* ferroelectric orthorhombic HfO2, F substituting for O neighboring Ti substituting for Hf (FO–TiHf), charge -1, spin 1, on the O site with 3 Hf at a mean 2.10 Å, about C1 symmetry, nucleus: Hf with 7 O at 2.06 to 2.29 Å, 3.48 Å from the atom with the most spin: HSE06 (remark: hardly checked against measurements for such a metal; the electron may be partly the host's own; the isotropic part lacks core polarization) principal ¹⁷⁷Hf hyperfine value (smallest in size) 2.51 MHz, principal ¹⁷⁷Hf hyperfine value (middle in size) 2.70 MHz, principal ¹⁷⁷Hf hyperfine value (largest in size) 2.98 MHz
* a-ZrO2, reaction Zr-O + H2S → Zr-SH + H-O of one molecule with one Zr-O bond, for one 1.96 Å Zr–O bond selected for low product energy, attacked Zr coordinated by 6 O, leaving O by 2 Zr, Zr–O–Zr angle 146°: rev-vdW-DF2 on r2SCAN+rVV10 geometries (remark: the same calculation in r2SCAN+rVV10 missed its lab check on reaction energies; a learned potential made the glass; other bonds change too; the search is unsure in glasses with a metal) reaction energy (from the free gas and the empty glass, negative if favourable) 0.37 eV
* α-cristobalite SiO2(101) with a single-silanol density of 4.9 nm⁻², reaction O-H* + AlMe2Cl → O-AlMe2* + HCl (first ligand exchange), computational cell spanning 1.63 nm^2: HSE06-D3(BJ)//r2SCAN+rVV10 with a ωB97M-V cluster correction (remark: r2SCAN+rVV10 missed its lab check on barriers) activation barrier (largest rise from a minimum to a saddle) 0.69 eV, transition-state energy (relative to the separated reactants) -0.77 eV, reverse barrier (from an intermediate) 0.53 eV, overall barrier (largest rise from any state to a later one, desorption included) 0.69 eV
* a free-standing (111) film of 6 cation layers cut from monoclinic (P21/c) HfO2, bare, doped with 2 Al for Hf and 1 O vacancy per 49 Å² cell, dopants in the outermost cation layer: r2SCAN+rVV10 (remark: not checked against measurements; the k-mesh can miss a band edge) ionisation energy (face near the dopants) 7.31 eV, ionisation energy (far face) 7.06 eV, electron affinity (face near the dopants) 2.92 eV, electron affinity (far face) 2.67 eV, calculated band gap (counting any surface states) 4.39 eV
* GaN, In substituting for Ga neighboring a F interstitial defect (In_{Ga}–F_{i}), charge 0, spin 1/2, about C1 symmetry, nucleus: In with 4 N at 2.12 to 2.14 Å, part of the defect, 3.44 Å from the atom with the most spin: PBEsol on HSE06 geometries (remark: this charge is never the stable one) net spin on the atom (in its Voronoi cell) 0.000 electrons
* HfZrO4 [Pc, monoclinic], N substituting for O (NO), O site, CN = 2 Hf + 2 Zr, ⟨d⟩ = 2.19 Å, M = 1 μB (q = +6) and 0 μB (q = +5): HISS (remark: it has rearranged away from the named sites; one charge is never the lowest (negative U); an unsure charge correction; a lower structure may be missing; the host itself traps this carrier about as well; this method missed its lab check) transition level above valence band (+6/+5) 0.57 eV, transition level below conduction band (+6/+5) 5.92 eV
* subsurface interstitial P under the Si-terminated TaSi2(10-12) surface, 1.0 P atoms/nm², most stable site 2.15 to 4.3 Å deep: RPBE on rescaled rev-vdW-DF2 geometries (remark: the same calculation in rev-vdW-DF2 missed its lab check on pure metals; metastable, as a structure with a displaced host atom lies over 1 eV lower) absorption energy (P taken from gaseous PH3 minus 3/2 H2, negative if exothermic) 4.02 eV, energy relative to P on the surface 5.11 eV
* a free-standing (-111) film of 6 cation layers cut from monoclinic (P21/c) Hf0.5Zr0.5O2, Hf and Zr in alternate planes, with 2 H2O taken up on each face, doped with 1 Si for Hf per 44 Å² cell, dopants in the outermost cation layer at the face with the higher vacuum level before doping: one-shot HSE06 on r2SCAN+rVV10 orbitals and geometries (remark: not checked against measurements; includes a lasting rearrangement of the host; sensitive to the arrangement of H; the k-mesh can miss a band edge) ionisation energy (face with the higher vacuum level before doping) 7.02 eV, ionisation energy (face with the lower vacuum level before doping) 7.28 eV, electron affinity (face with the higher vacuum level before doping) 1.51 eV, electron affinity (face with the lower vacuum level before doping) 1.77 eV, calculated band gap (counting any surface states) 5.51 eV
* 4H-SiC [P63mc], Al on Si's site next to Sc on Si's site, 4H polytype, charge -1, spin 1/2, on the hexagonal site of Si and the quasi-cubic site of Si, about Cs symmetry, nucleus: C with 3 Si at 1.85 Å and 1 Al at 1.95 Å, 3.08 Å from the atom with the most spin, mean of 2 alike: HSE06 isotropic ¹³C hyperfine coupling a 5.02 MHz, axial ¹³C hyperfine coupling b (A∥ = a + 2b) 2.83 MHz, net spin on the atom (in its Voronoi cell) 0.023 electrons, net s spin on the atom (in its PAW sphere) 0.001 electrons, net p spin on the atom (in its PAW sphere) 0.014 electrons
* AlN, S substituting for N neighboring Sc substituting for Al (SN–ScAl), global-minimum configuration found for each charge state: HSE06 (remark: not checked against measurements) transition level above the valence band top at a hydrostatic volume change of -1.5% (+1/0) 4.891 eV, transition level above the valence band top at a hydrostatic volume change of +1.5% (+1/0) 4.843 eV, transition level above the valence band top at -2% biaxial strain in the (001) plane (+1/0) 4.981 eV, transition level above the valence band top at +2% biaxial strain in the (001) plane (+1/0) 4.714 eV, transition level above the valence band top at -1% strain under uniaxial stress along [100] in the most favourable orientation (+1/0) 4.883 eV, transition level above the valence band top at +1% strain under uniaxial stress along [100] in the most favourable orientation (+1/0) 4.821 eV
* amorphous In-Zn-O with In:Zn = 1:3, Zn atom (bonded to 4 O; 3.94 Å from the defect) at interstitial H (charge -1; as H on metal; nearest metals Zn at 1.6 Å, Zn at 1.7 Å, In at 3.0 Å, Zn at 3.0 Å and In at 3.1 Å): LAK on r2SCAN geometries (remark: such values missed their lab check; a learned potential made the glass; the structure isn't a minimum in HSE06; usually not the lowest form at this charge) quadrupole coupling C_Q of ⁶⁷Zn 17.8 MHz
* oxygen atom transfer between PtCl2(CO)2 and N2O to give PtOCl2(CO)2 and N2 in the gas phase: ωB97X-D3(BJ) (remark: a species has a lower, rearranged form) reaction entropy at 298 K and 1 bar 28.0 J/(mol K), zero-point contribution to the reaction enthalpy -11.8 kJ/mol
* MgO, N substituting for O neighboring Na substituting for Mg (NO–NaMg), charge 0, spin 1, about C2v symmetry, nucleus: O with 6 Mg at 2.09 to 2.11 Å, 3.01 Å from the atom with the most spin, mean of 2 alike: r2SCAN on HSE06 geometries (remark: in a test radical the isotropic part was over 25% off the all-electron value) isotropic ¹⁷O hyperfine coupling a 1.66 MHz, axial ¹⁷O hyperfine coupling b (A∥ = a + 2b) -0.11 MHz
* polar o-ZrO2 with 6.25% of the cations replaced by Lu and 1.56% of the O sites left vacant as compensation, ε = 0% (biaxial), (001) film, Zr30Lu2O63 SQS supercell, uniform P reversal, oxygen moving across the cation planes via a Pbcm structure: HSE06 on r2SCAN+rVV10 geometries (remark: not checked against measurements) switching barrier 171.2 meV per formula unit
* isolated Mo adatom on strained Pt(111) (in-plane εxx = εyy = −1.5%): transition-state theory on PBEsol with r2SCAN+rVV10's prefactor (remark: not checked against measurements) rate per path of hopping in the easiest direction (25 °C) 1.3e+08 s⁻¹, rate per path of hopping in the easiest direction (100 °C) 1.2e+09 s⁻¹, rate per path of hopping in the easiest direction (250 °C) 1.6e+10 s⁻¹, rate per path of hopping in the easiest direction (400 °C) 6.4e+10 s⁻¹
* TiSi2 [Cmcm, orthorhombic], Ge substituting for Ti (GeTi): r2SCAN (remark: not checked against measurements) solution energy (against bulk Ge and bulk Ti) 5.32 eV
* O_i near the interfaces of the Hf0.5Zr0.5O2/SiO2/Si(001) stack, 1.5 Å into the amorphous SiO2 from interface 2, the first interface of SiO2 with Hf0.5Zr0.5O2, bonded to 1 O + 1 Si at charge 0, bonded to 2 Si at charge -2: HISS (remark: one site in one model; one charge is only metastable; not converged with the cell's size; the same calculation in HSE06 missed its lab check) transition level above valence band of Si (0/-2) -0.42 eV
* Ir(111)-(2×2) with 0.25 ML of O in fcc sites, C atom (bonded to 3 H and B; one of 3 alike) of intact adsorbed BMe3, θ = 0.98 nm⁻²: RPBE ΔSCF on r2SCAN+rVV10 geometries (remark: its lab check passed, but had no case like this) core-level C 1s binding energy (from the Fermi level, calibrated to one measured line) 282.04 eV
* Mo-site-doped 2H-MoTe2 (P63/mmc) with an atomic ratio Ta/(Mo + Ta) of 2% (2.6×10²⁰ cm⁻³), bulk layered material, ordered neutral dopants, lattice constants fixed at pristine r2SCAN+rVV10 values, SOC neglected: r2SCAN on r2SCAN+rVV10 geometries (remark: not checked against measurements) shift of the valence band edge on doping (aligned at the host's cores) 0.028 eV, spectral weight kept by the valence band edge 95 %, share of the valence band edge on Ta 2.0 %, shift of the conduction band edge on doping (aligned at the host's cores) 0.013 eV, spectral weight kept by the conduction band edge 99 %, share of the conduction band edge on Ta 0.4 %
* C [Fd-3m, cubic], B on a lattice site neighboring O on a lattice site (BC–OC), charge 0, spin 1/2, about Cs symmetry, nucleus: C with 4 C at 1.53 to 1.55 Å, 2.32 Å from the atom with the most spin, mean of 2 alike: r2SCAN on HSE06 geometries (remark: in a test radical the isotropic part was over 25% off the all-electron value) isotropic ¹³C hyperfine coupling a 45.1 MHz, axial ¹³C hyperfine coupling b (A∥ = a + 2b) 4.72 MHz
* β-Si3N4(0001) functionalized with 6.0 NH2 and 6.0 NH per square nanometer, reaction N-H* + [Cu(iPr-amd)]2 → N-Cu2(iPr-amd)* + HiPr-amd (first ligand exchange; iPr-amd = N,N'-diisopropylacetamidinato), computational cell spanning 1.50 nm^2: RPBE//r2SCAN+rVV10 (remark: not checked against measurements) adsorption energy before reaction (negative if bound) 0.79 eV, reaction energy (from the separated reactants to the separated products) 1.01 eV, reaction energy (from the separated reactants to the separated products, at the best site found) 0.66 eV, reaction energy (from the separated reactants to the adsorbed products, before desorption) 1.72 eV, desorption energy of the gaseous product -0.71 eV
* extra O atom at an interstitial site near the amorphous HfO2/amorphous In3GaZn2O8 interface, at a depth of 0.8 Å in amorphous HfO2 from interface 2, first shell of 3 Hf + 1 Zn for defect charge 0 and 3 Hf + 1 Zn for -2: HSE06 (remark: one site in one model; a metastable level; this method missed its lab check; includes rebonding) mass-weighted displacement ΔQ between the charge states (0/-1) 13.3 amu^½ Å
* gaseous Ru(dmpd), name: (2,4-dimethylpentadienyl)ruthenium: G0W0@ωB97X-D3(BJ)//ωB97X-D3(BJ) (remark: not checked against measurements) binding energy of occupied level 7 (counted from the highest, with levels of like energy grouped) 8.8 eV, binding energy of occupied level 8 (counted from the highest, with levels of like energy grouped) 9.1 eV, binding energy of occupied level 9 (counted from the highest, with levels of like energy grouped) 9.5 eV, binding energy of occupied level 10 (counted from the highest, with levels of like energy grouped) 9.7 eV, binding energy of occupied level 11 (counted from the highest, with levels of like energy grouped) 11.0 eV, binding energy of occupied level 12 (counted from the highest, with levels of like energy grouped) 12.0 eV
* gas-phase dissociative electron attachment e⁻ + Sc(NH2)(NEtMe)2 → Sc(NH2)(NEtMe)⁻ + NEtMe: ωB97M-V//ωB97X-D3(BJ) (remark: not checked against measurements) thermochemical threshold energy at 0 K 3.13 eV
* AlSb [F-43m, cubic], V_Sb at the Al core of the 30° Shockley partial dislocation, Burgers vector 1/6⟨112⟩, line along ⟨110⟩, glide plane (111), core structure: glide set, with its core atoms paired along the line, one defect per 17.5 Å of line: r2SCAN distance of its best site from the core's centre (charge -1) 2.5 Å, excess Voronoi volume of its best site in the clean core (charge -1) 0.7 %
* CH2CHNH2 adsorbed on Co/Si-terminated CoSi2(110): detailed balance with unit sticking on optB88-vdW//rev-vdW-DF2 (remark: the same calculation in rev-vdW-DF2 missed its lab check on binding energies) log10 of the desorption rate constant in s⁻¹ (200 °C) 2.8, log10 of the desorption rate constant in s⁻¹ (300 °C) 5.5, log10 of the desorption rate constant in s⁻¹ (400 °C) 7.4
* amorphous In-Ga-Zn-O (In:Ga:Zn = 2:3:1), O atom (of a hydroxyl; neighbours Ga at 1.89 Å (which has 5 O), In at 2.10 Å (6 O), Zn at 2.27 Å (5 O); H at 0.990 Å; 0.99 Å from the defect) at interstitial H (charge +1; as a hydroxyl; nearest metals Ga at 2.4 Å, Ga at 2.5 Å, Ga at 2.6 Å, In at 2.8 Å and Zn at 2.8 Å): LAK on r2SCAN geometries (remark: such values missed their lab check; a learned potential made the glass) quadrupole coupling C_Q of ¹⁷O -5.16 MHz, field-gradient asymmetry η 0.54
* amorphous InGaZnO4 with a low mass density of 5.24 g cm⁻³, Zn atom (bonded to 3 O; to 4 O without the defect; 2.53 Å from the defect) at an O vacancy with one H 2.8 Å away (charge -1; as H on metal; the missing O was bonded to 2 Ga and 2 Zn; the metals nearest to the vacant site are Ga at 1.5 Å, Ga at 1.6 Å, Zn at 2.5 Å, Zn at 2.8 Å and Ga at 3.6 Å): HSE06 on r2SCAN geometries (remark: such values missed their lab check; a learned potential made the glass; metals trap two of the electrons, and in HSE06 such forms are almost never as stable as charge +1) quadrupole coupling C_Q of ⁶⁷Zn 53.9 MHz
* amorphous ZrF4, ligand transfer F* + AlCl(CH3)2 → Cl* + AlF(CH3)2, which hands Cl to a top Zr atom (originally bonded to 6 F), in-plane supercell area: 1.39 nm2: transition-state theory on r2SCAN+rVV10 (remark: this method missed its lab check on barriers; a higher saddle may lie on the way; a lower path may exist; one site of one small amorphous model; the products lie above the transition state) log10 of the rate constant of crossing the barrier in s⁻¹ (from the adsorbed state, 150 °C) 7.3, log10 of the rate constant of crossing the barrier in s⁻¹ (from the adsorbed state, 250 °C) 8.5, log10 of the rate constant of crossing the barrier in s⁻¹ (from the adsorbed state, 350 °C) 9.4
* acac adlayer on Al/Ru-terminated RuAl(110), 1.01 nm² cell, acac: acetylacetonate: RPBE//rev-vdW-DF2 (remark: not checked against measurements) mean formation energy per adsorbate (1.0 per nm², against CH4(g), H2O(g) and H2(g)) 5.93 eV, mean formation energy per adsorbate (2.0 per nm², against CH4(g), H2O(g) and H2(g)) 6.09 eV, mean formation energy per adsorbate (3.0 per nm², against CH4(g), H2O(g) and H2(g)) 6.47 eV, mean formation energy per adsorbate (3.9 per nm², against CH4(g), H2O(g) and H2(g)) 7.10 eV
* amorphous In-Ga-Zn oxide (In:Ga:Zn = 2:1:3), O atom (bonded to 1 In and 3 Zn; 3.19 Å from the defect) at interstitial H (charge +1; as a hydroxyl; nearest metals Zn at 2.2 Å, Zn at 2.4 Å, Zn at 2.4 Å, Zn at 2.5 Å and Zn at 3.2 Å): HSE06 on r2SCAN geometries (remark: such values missed their lab check; a learned potential made the glass; includes a lasting rearrangement of the glass) quadrupole coupling C_Q of ¹⁷O -2.04 MHz
* amorphous In-Ga-O with In:Ga = 1:2, O atom (bonded to 3 Ga at 1.83 to 1.91 Å), melt-quench model no. 5, without defects: r2SCAN (remark: such values missed their lab check; a learned potential made the glass) quadrupole coupling C_Q of ¹⁷O 4.81 MHz, field-gradient asymmetry η 0.69